Calculated properties

Calculations on a single Cu adatom on Cu(100) with Mo in a quarter of its top layer with PBEsol (remark: the same calculation in r2SCAN+rVV10 missed its lab check on metal adatoms; the added element's arrangement is assumed) yield an adatom binding energy relative to the free atom (negative = bound) of -3.631 eV.